Computed values

Formula  Space group  Method  Remark  Result
Y2Sc4AlGaN8  P1  LDA  -  hole conductivity effective mass (directional harmonic mean) 0.505 m_e
Cs4IBr3  Im-3m  PBE  -  hole conductivity effective mass (directional harmonic mean) 1.074 m_e; modulus of rigidity (Hill average) 6.24 GPa; isotropic Young's modulus in the Voigt–Reuss–Hill (VRH) scheme 15.85 GPa; maximum zone-centre phonon frequency ω_max of the modelled cell 73.44 cm^-1; enthalpy of mixing ΔH_mix from the Pm-3m end members CsBr and CsI 10.41 meV atom⁻¹; ν_H 0.270
TiZrLaNaO6  P2/m  r2SCAN  doubtful  hole conductivity effective mass (directional harmonic mean) 1.571 m_e
Mg4Li4AsP3  P-43m  PBEsol  -  hole conductivity effective mass (directional harmonic mean) 0.350 m_e; modulus of rigidity (Hill average) 41.78 GPa; isotropic Young's modulus in the Voigt–Reuss–Hill (VRH) scheme 99.75 GPa; maximum zone-centre phonon frequency ω_max of the modelled cell 433.6 cm^-1; enthalpy of mixing ΔH_mix from the F-43m end members LiMgP and LiMgAs 2.567 meV atom⁻¹; ν_H 0.194
SnSiGeO6  P1  vdW-DF  doubtful  hole conductivity effective mass (directional harmonic mean) 4.081 m_e
GaAlBi2O6  R3  PBE+D3(BJ)  -  hole conductivity effective mass (directional harmonic mean) 1.637 m_e
LaYZr2O7  Imma  PBE  doubtful  hole conductivity effective mass (directional harmonic mean) 0.887 m_e
ZrHfY4Si2O14  Cm  LDA  doubtful  hole conductivity effective mass (directional harmonic mean) 1.681 m_e